Relaxed structures from a DFT study of the ligand transfer O* + CCl4 → O-CCl3* + Cl*, which hands Cl to a top W atom (originally bonded to 5 O) on bare monoclinic WO3(001)

They can include metastable forms and reference structures, such as a clean host or a free molecule. Learned potentials proposed many of the starting structures, and made any amorphous part.

A slab (CCl4O96W32), relaxed in r2SCAN+rVV10 with the first 64 atoms held:
133
Lattice="10.4162 0 0 -0.0416 10.4161 0 0 0 32.5" pbc="T T F"
O 4.424 1.112 6
O 9.318 1.441 6.007
O 9.612 6.32 6
O 4.089 6.649 6.007
W 4.149 1.048 7.661
W 9.277 1.123 7.662
O 8.126 4.812 7.746
O 2.88 4.854 7.699
W 4.048 6.331 7.662
W 9.336 6.256 7.661
O 2.897 10.02 7.746
O 8.067 10.062 7.699
O 2.665 2.281 7.782
O 5.561 5.127 7.781
O 7.852 7.489 7.782
O 0.332 10.335 7.781
O 7.856 2.3 8.171
O 0.109 2.528 8.24
O 5.28 2.561 8.194
O 0.368 5.108 8.168
O 2.628 7.508 8.171
O 5.297 7.737 8.24
O 0.051 7.769 8.194
O 5.555 10.316 8.168
W 1.564 3.659 8.407
W 6.673 3.763 8.408
W 6.751 8.867 8.407
W 1.444 8.971 8.408
O 9.296 0.739 9.964
O 3.805 1.02 9.976
O 4.067 5.947 9.964
O 8.992 6.228 9.976
O 1.916 3.687 10.095
O 6.723 4.072 10.104
O 7.103 8.895 10.095
O 1.494 9.28 10.104
W 4.215 0.994 11.665
W 9.344 1.102 11.664
O 0.459 2.131 11.727
O 5.624 2.179 11.666
O 8.207 2.538 11.728
O 0.05 4.708 11.725
W 9.402 6.202 11.665
W 4.115 6.31 11.664
O 5.646 7.339 11.727
O 0.395 7.387 11.666
O 2.979 7.746 11.728
O 5.237 9.916 11.725
O 3.039 2.491 12.233
O 5.211 4.751 12.222
O 2.626 5.152 12.223
O 8.226 7.699 12.233
O -0.018 9.959 12.222
O 7.813 10.36 12.223
W 1.601 3.622 12.293
W 6.707 3.693 12.293
O 7.883 5.107 12.284
W 6.788 8.83 12.293
W 1.478 8.902 12.293
O 2.654 10.315 12.284
O 4.554 1.029 13.857
O 9.432 1.367 13.868
O 9.741 6.237 13.857
O 4.203 6.575 13.868
O 6.753 3.249 13.972
O 1.207 3.588 13.997
O 1.517 8.46 13.973
O 6.382 8.789 13.984
W 9.457 0.896 15.545
W 4.158 0.994 15.547
W 4.251 6.121 15.549
O 8.258 9.905 15.508
O 2.7 2.114 15.581
O 3.097 4.692 15.552
O 5.769 5.097 15.599
W 9.343 6.212 15.58
O 7.906 7.331 15.636
O 3.108 9.871 15.597
O 0.52 10.299 15.621
O 8.344 4.668 15.651
O 7.963 2.069 16.101
O 5.281 2.509 16.066
W 1.536 3.608 16.111
O 0.536 5.118 16.083
O 2.744 7.273 16.103
O 0.082 7.712 16.101
O 5.683 10.352 16.082
O 0.131 2.456 16.174
W 6.829 3.507 16.16
O 5.317 7.662 16.181
W 1.62 8.717 16.167
W 6.717 8.84 16.164
O 9.412 0.521 17.705
O 3.861 0.956 17.713
O 4.271 5.767 17.715
O 9.173 6.154 17.774
O 7.126 8.894 17.845
O 1.987 3.565 17.851
O 6.81 3.825 17.862
O 1.704 9.098 17.858
W 9.539 0.84 19.401
W 4.153 0.98 19.419
W 4.374 6.092 19.412
O 0.536 2.006 19.509
O 0.139 4.609 19.505
W 9.35 6.264 19.549
O 0.53 7.29 19.496
O 5.759 7.261 19.569
O 5.665 2.05 19.668
O 8.376 2.351 19.67
O 5.313 9.917 19.67
W 1.605 3.649 19.824
O 3.186 7.534 19.762
O 2.768 5.039 19.948
O 7.944 5.015 19.917
O 8.302 7.705 19.882
O 3.102 2.377 19.973
O 0.133 9.867 19.996
W 6.926 3.471 20.147
O 5.328 4.682 20.087
W 1.685 8.652 20.145
O 2.82 10.2 20.091
O 7.983 10.31 20.135
W 6.787 8.878 20.156
O 1.327 3.485 21.682
O 6.953 3.268 21.821
O 1.589 8.413 21.809
O 6.535 8.69 21.812
Cl 9.784 6.057 21.892
Cl 1.389 1.14 22.752
C 1.755 2.899 22.814
Cl 3.528 3.116 23.01
Cl 0.924 3.623 24.195

A slab (CCl4O96W32), relaxed in r2SCAN+rVV10 with the first 64 atoms held:
133
Lattice="10.4162 0 0 -0.0416 10.4161 0 0 0 32.5" pbc="T T F"
O 4.424 1.112 6
O 9.318 1.441 6.007
O 9.612 6.32 6
O 4.089 6.649 6.007
W 4.149 1.048 7.661
W 9.277 1.123 7.662
O 8.126 4.812 7.746
O 2.88 4.854 7.699
W 4.048 6.331 7.662
W 9.336 6.256 7.661
O 2.897 10.02 7.746
O 8.067 10.062 7.699
O 2.665 2.281 7.782
O 5.561 5.127 7.781
O 7.852 7.489 7.782
O 0.332 10.335 7.781
O 7.856 2.3 8.171
O 0.109 2.528 8.24
O 5.28 2.561 8.194
O 0.368 5.108 8.168
O 2.628 7.508 8.171
O 5.297 7.737 8.24
O 0.051 7.769 8.194
O 5.555 10.316 8.168
W 1.564 3.659 8.407
W 6.673 3.763 8.408
W 6.751 8.867 8.407
W 1.444 8.971 8.408
O 9.296 0.739 9.964
O 3.805 1.02 9.976
O 4.067 5.947 9.964
O 8.992 6.228 9.976
O 1.916 3.687 10.095
O 6.723 4.072 10.104
O 7.103 8.895 10.095
O 1.494 9.28 10.104
W 4.215 0.994 11.665
W 9.344 1.102 11.664
O 0.459 2.131 11.727
O 5.624 2.179 11.666
O 8.207 2.538 11.728
O 0.05 4.708 11.725
W 9.402 6.202 11.665
W 4.115 6.31 11.664
O 5.646 7.339 11.727
O 0.395 7.387 11.666
O 2.979 7.746 11.728
O 5.237 9.916 11.725
O 3.039 2.491 12.233
O 5.211 4.751 12.222
O 2.626 5.152 12.223
O 8.226 7.699 12.233
O -0.018 9.959 12.222
O 7.813 10.36 12.223
W 1.601 3.622 12.293
W 6.707 3.693 12.293
O 7.883 5.107 12.284
W 6.788 8.83 12.293
W 1.478 8.902 12.293
O 2.654 10.315 12.284
O 4.554 1.029 13.857
O 9.432 1.367 13.868
O 9.741 6.237 13.857
O 4.203 6.575 13.868
O 6.746 3.256 13.977
O 1.196 3.594 13.986
O 1.511 8.46 13.976
O 6.388 8.798 13.988
W 9.464 0.917 15.549
W 4.146 0.997 15.548
O 3.061 4.72 15.545
W 4.236 6.125 15.549
O 8.247 9.929 15.548
O 2.716 2.136 15.591
O 8.324 4.68 15.639
O 5.742 5.082 15.62
W 9.343 6.207 15.555
O 7.911 7.341 15.611
O 3.09 9.881 15.609
O 0.512 10.291 15.619
O 7.971 2.085 16.117
O 5.296 2.492 16.11
O 0.486 5.129 16.12
O 2.743 7.293 16.119
O 0.07 7.703 16.121
O 5.667 10.332 16.123
O 0.132 2.441 16.184
W 6.825 3.512 16.18
W 1.534 3.624 16.172
O 5.321 7.647 16.183
W 1.6 8.723 16.181
W 6.721 8.832 16.174
O 9.451 0.524 17.731
O 3.811 0.955 17.715
O 4.218 5.733 17.727
O 9.047 6.172 17.786
O 1.962 3.603 17.859
O 6.863 3.866 17.882
O 7.154 8.805 17.86
O 1.654 9.098 17.879
W 9.514 0.845 19.426
W 4.185 0.96 19.401
W 4.281 6.049 19.423
W 9.379 6.181 19.482
O 0.482 2.057 19.609
O 5.648 2.074 19.604
O 0.425 7.318 19.616
O 5.666 7.254 19.619
O 5.338 9.92 19.566
O 8.325 2.31 19.681
O 0.16 4.714 19.658
O 3.099 7.532 19.667
O 3.101 2.351 20.033
W 1.614 3.571 20.149
O 5.367 4.685 20.063
O 2.805 5.032 20.098
O 8.037 4.963 20.107
O 8.257 7.552 20.094
W 6.778 8.795 20.141
O 0.159 9.915 20.081
O 2.844 10.197 20.136
O 8 10.226 20.093
W 6.901 3.478 20.172
W 1.687 8.697 20.176
O 6.859 3.179 21.833
O 1.336 3.477 21.813
O 1.673 8.397 21.836
O 6.406 8.785 21.787
Cl 10.075 5.882 22.444
Cl 9.145 8.488 23.346
Cl 7.345 6.207 23.353
C 8.997 6.756 23.602
Cl 9.534 6.337 25.23

A slab (CCl4O96W32), relaxed in r2SCAN+rVV10 with the first 64 atoms held:
133
Lattice="10.4162 0 0 -0.0416 10.4161 0 0 0 32.5" pbc="T T F"
O 4.424 1.112 6
O 9.318 1.441 6.007
O 9.612 6.32 6
O 4.089 6.649 6.007
W 4.149 1.048 7.661
W 9.277 1.123 7.662
O 8.126 4.812 7.746
O 2.88 4.854 7.699
W 4.048 6.331 7.662
W 9.336 6.256 7.661
O 2.897 10.02 7.746
O 8.067 10.062 7.699
O 2.665 2.281 7.782
O 5.561 5.127 7.781
O 7.852 7.489 7.782
O 0.332 10.335 7.781
O 7.856 2.3 8.171
O 0.109 2.528 8.24
O 5.28 2.561 8.194
O 0.368 5.108 8.168
O 2.628 7.508 8.171
O 5.297 7.737 8.24
O 0.051 7.769 8.194
O 5.555 10.316 8.168
W 1.564 3.659 8.407
W 6.673 3.763 8.408
W 6.751 8.867 8.407
W 1.444 8.971 8.408
O 9.296 0.739 9.964
O 3.805 1.02 9.976
O 4.067 5.947 9.964
O 8.992 6.228 9.976
O 1.916 3.687 10.095
O 6.723 4.072 10.104
O 7.103 8.895 10.095
O 1.494 9.28 10.104
W 4.215 0.994 11.665
W 9.344 1.102 11.664
O 0.459 2.131 11.727
O 5.624 2.179 11.666
O 8.207 2.538 11.728
O 0.05 4.708 11.725
W 9.402 6.202 11.665
W 4.115 6.31 11.664
O 5.646 7.339 11.727
O 0.395 7.387 11.666
O 2.979 7.746 11.728
O 5.237 9.916 11.725
O 3.039 2.491 12.233
O 5.211 4.751 12.222
O 2.626 5.152 12.223
O 8.226 7.699 12.233
O -0.018 9.959 12.222
O 7.813 10.36 12.223
W 1.601 3.622 12.293
W 6.707 3.693 12.293
O 7.883 5.107 12.284
W 6.788 8.83 12.293
W 1.478 8.902 12.293
O 2.654 10.315 12.284
O 4.554 1.029 13.857
O 9.432 1.367 13.868
O 9.741 6.237 13.857
O 4.203 6.575 13.868
O 6.745 3.256 13.977
O 1.196 3.593 13.986
O 1.51 8.46 13.976
O 6.388 8.797 13.987
W 9.462 0.918 15.549
W 4.147 0.994 15.548
O 3.06 4.72 15.546
W 4.233 6.126 15.549
O 8.246 9.929 15.548
O 2.718 2.136 15.593
O 8.323 4.681 15.638
O 5.74 5.083 15.622
W 9.343 6.205 15.554
O 7.912 7.342 15.612
O 3.09 9.881 15.608
O 0.511 10.292 15.621
O 7.971 2.086 16.117
O 5.296 2.491 16.113
O 0.485 5.128 16.121
O 2.742 7.295 16.118
O 0.07 7.702 16.123
O 5.667 10.332 16.123
O 0.132 2.441 16.185
W 6.822 3.513 16.181
W 1.535 3.622 16.173
O 5.32 7.647 16.184
W 1.597 8.724 16.181
W 6.722 8.83 16.176
O 9.449 0.524 17.732
O 3.809 0.951 17.719
O 4.214 5.736 17.729
O 9.046 6.17 17.788
O 1.963 3.601 17.86
O 6.862 3.869 17.882
O 7.154 8.803 17.862
O 1.654 9.098 17.879
W 9.507 0.848 19.427
W 4.186 0.958 19.403
W 4.274 6.053 19.424
W 9.381 6.18 19.483
O 0.481 2.055 19.613
O 5.646 2.076 19.601
O 0.424 7.318 19.615
O 5.664 7.254 19.624
O 5.341 9.92 19.57
O 8.319 2.306 19.674
O 0.163 4.713 19.66
O 3.094 7.529 19.665
O 3.099 2.345 20.038
O 5.368 4.688 20.065
O 2.808 5.025 20.102
O 8.042 4.957 20.111
O 8.256 7.546 20.098
W 6.777 8.791 20.146
O 0.16 9.915 20.084
O 2.848 10.191 20.14
O 8.003 10.219 20.097
W 6.894 3.482 20.171
W 1.612 3.567 20.153
W 1.681 8.702 20.179
O 6.856 3.175 21.831
O 1.334 3.475 21.817
O 1.671 8.397 21.837
O 6.405 8.783 21.792
Cl 10.079 5.885 22.447
Cl 7.346 6.203 23.348
Cl 9.137 8.492 23.331
C 8.996 6.761 23.597
Cl 9.532 6.356 25.229

A slab (CCl4O96W32), relaxed in r2SCAN+rVV10 with the first 64 atoms held:
133
Lattice="10.4162 0 0 -0.0416 10.4161 0 0 0 32.5" pbc="T T F"
O 4.424 1.112 6
O 9.318 1.441 6.007
O 9.612 6.32 6
O 4.089 6.649 6.007
W 4.149 1.048 7.661
W 9.277 1.123 7.662
O 8.126 4.812 7.746
O 2.88 4.854 7.699
W 4.048 6.331 7.662
W 9.336 6.256 7.661
O 2.897 10.02 7.746
O 8.067 10.062 7.699
O 2.665 2.281 7.782
O 5.561 5.127 7.781
O 7.852 7.489 7.782
O 0.332 10.335 7.781
O 7.856 2.3 8.171
O 0.109 2.528 8.24
O 5.28 2.561 8.194
O 0.368 5.108 8.168
O 2.628 7.508 8.171
O 5.297 7.737 8.24
O 0.051 7.769 8.194
O 5.555 10.316 8.168
W 1.564 3.659 8.407
W 6.673 3.763 8.408
W 6.751 8.867 8.407
W 1.444 8.971 8.408
O 9.296 0.739 9.964
O 3.805 1.02 9.976
O 4.067 5.947 9.964
O 8.992 6.228 9.976
O 1.916 3.687 10.095
O 6.723 4.072 10.104
O 7.103 8.895 10.095
O 1.494 9.28 10.104
W 4.215 0.994 11.665
W 9.344 1.102 11.664
O 0.459 2.131 11.727
O 5.624 2.179 11.666
O 8.207 2.538 11.728
O 0.05 4.708 11.725
W 9.402 6.202 11.665
W 4.115 6.31 11.664
O 5.646 7.339 11.727
O 0.395 7.387 11.666
O 2.979 7.746 11.728
O 5.237 9.916 11.725
O 3.039 2.491 12.233
O 5.211 4.751 12.222
O 2.626 5.152 12.223
O 8.226 7.699 12.233
O -0.018 9.959 12.222
O 7.813 10.36 12.223
W 1.601 3.622 12.293
W 6.707 3.693 12.293
O 7.883 5.107 12.284
W 6.788 8.83 12.293
W 1.478 8.902 12.293
O 2.654 10.315 12.284
O 4.554 1.029 13.857
O 9.432 1.367 13.868
O 9.741 6.237 13.857
O 4.203 6.575 13.868
O 6.746 3.255 13.977
O 1.195 3.593 13.986
O 1.511 8.46 13.976
O 6.387 8.798 13.988
W 9.464 0.918 15.549
W 4.147 0.997 15.548
O 3.061 4.72 15.545
W 4.236 6.125 15.549
O 8.246 9.929 15.548
O 2.716 2.136 15.591
O 8.324 4.68 15.639
O 5.742 5.082 15.62
W 9.343 6.207 15.555
O 7.911 7.342 15.61
O 3.091 9.881 15.611
O 0.512 10.291 15.619
O 7.971 2.085 16.117
O 5.296 2.492 16.11
O 0.485 5.129 16.121
O 2.742 7.293 16.119
O 0.07 7.703 16.12
O 5.666 10.333 16.124
O 0.132 2.441 16.184
W 6.825 3.513 16.18
W 1.534 3.624 16.172
O 5.32 7.647 16.183
W 1.6 8.724 16.18
W 6.721 8.832 16.175
O 9.451 0.523 17.732
O 3.809 0.959 17.719
O 4.218 5.731 17.727
O 9.046 6.174 17.782
O 1.963 3.603 17.859
O 6.863 3.866 17.882
O 7.154 8.805 17.86
O 1.654 9.098 17.879
W 9.514 0.843 19.427
W 4.182 0.963 19.404
W 4.281 6.047 19.423
W 9.377 6.183 19.479
O 0.481 2.058 19.609
O 5.646 2.076 19.609
O 0.422 7.32 19.616
O 5.663 7.255 19.618
O 5.338 9.922 19.564
O 8.324 2.308 19.682
O 0.16 4.717 19.656
O 3.097 7.53 19.664
O 3.098 2.352 20.036
W 1.61 3.573 20.149
O 5.369 4.686 20.064
O 2.806 5.031 20.099
O 8.039 4.962 20.106
O 8.254 7.552 20.093
W 6.774 8.796 20.141
O 0.16 9.915 20.082
O 2.844 10.195 20.138
O 8 10.224 20.094
W 6.902 3.477 20.173
W 1.689 8.696 20.175
O 6.862 3.18 21.835
O 1.331 3.479 21.813
O 1.676 8.395 21.835
O 6.401 8.787 21.786
Cl 10.074 5.886 22.449
Cl 9.149 8.504 23.32
Cl 7.349 6.223 23.364
C 9.003 6.775 23.6
Cl 9.546 6.379 25.231
